Task: estimate the PBEsol result for Ag3Cd2BiO6 (C2/m).
Answer: average DOS within approximately ±0.4 eV of the Fermi level 0.243 states/eV per atom, Hill shear modulus 21.52 GPa, Young's modulus E in the Hill approximation 60.29 GPa, Poisson's ratio (Voigt–Reuss–Hill average) 0.401, aggregate compressional wave velocity V_P 4.133 km s⁻¹ and speed of sound (shear waves, polycrystal) 1.683 km s⁻¹

Q: What does r2SCAN give for Al5InAs6 (P-31m, #162)?
A: The average DOS within approximately ±0.4 eV of the Fermi level is 0.278 states/eV per atom.

Q: What does rVV10 give for ordered HfS0.75Se0.75Te0.5 (P3m1, #156)?
A: The average DOS within approximately ±0.4 eV of the Fermi level is 0.249 states/eV per atom.

Task: estimate the HSE06 result for Sr4NiPtCu2P4 (Imm2, #44) ((001) in-plane biaxial strain of -2%).
Answer: average DOS within approximately ±0.4 eV of the Fermi level 0.199 states/eV per atom, total energy per atom referenced to zero strain 7.499 meV/atom and ⟨σ_∥⟩ (tension positive) -3.161 GPa